Os2TiAl [Fm-3m]
functional: DFT (r2SCAN)
rigidity modulus: 122 GPa
Young's modulus: 317 GPa